Computed values

When a surface N atom (bonded to 2 H and Si, and to S of the adsorbate; donating an H bond to N; level with the adsorbate-free surface's top heavy atom) beside adsorbed atomic S on β-Si3N4(0001) with 6.0 NH2 and 6.0 NH per nm² (coverage 0.67 per nm²) is calculated with r2SCAN on r2SCAN+rVV10 geometries (remark: at best metastable, as a reacted form is lower), the Bader charge of N (ground state) is -1.46 e and the Bader charge of N (with the core hole, counting its charge) is -1.40 e.

We ran r²SCAN on an interstitial C atom in wurtzite aluminium nitride (net charge +2 e) and found that its Bader charge of N (one atom 1.2 Å from the defect's centre) is -1.88 e, its Bader charge of Al (one atom 1.9 Å from the defect's centre) is 2.42 e, its Bader charge of Al (one atom 2.5 Å from the defect's centre) is 2.39 e, its Bader charge of Al (mean over 2 atoms 2.6 Å from the defect's centre) is 2.39 e, its Bader charge of N (mean over 3 atoms 2.6 Å from the defect's centre) is -2.33 e and its Bader charge of N (mean over 6 atoms 3.2 Å from the defect's centre) is -2.39 e.

When a surface N atom (bonded to 3 Ga, and to B of the adsorbate; level with the adsorbate-free surface's top heavy atom) beside reacted BCl3 (split into BCl2 (on N) and Cl (on Ga)) on bare GaN(10-10) (coverage 1.01 per nm²) is calculated with r2SCAN on r2SCAN+rVV10 geometries (remark: other products may be lower), the Bader charge of N (ground state) is -1.89 e and the Bader charge of N (with the core hole, counting its charge) is -1.52 e.

We ran r2SCAN on r2SCAN+rVV10 geometries on an N atom (in C5H15N2Si; bonded to 2 C and Si; accepting an H bond from O) of the adsorbed product of the step O-H* + SiMe2(NMe2)2 → O-SiMe(NMe2)2* + CH4 on OH-terminated amorphous SiO2 (4.1 OH nm⁻²) (adsorption density 0.69 nm⁻²) (remark: one small patch, and a learned potential made the glass; the surface is metastable, as it has a lower form; the product may have lower forms) and found that its Bader charge of N (ground state) is -1.50 e, its Bader charge of N (with the core hole, counting its charge) is -1.31 e and its adsorbate's gain of Bader electrons with the core hole (which overstates the charge transfer) is 0.12.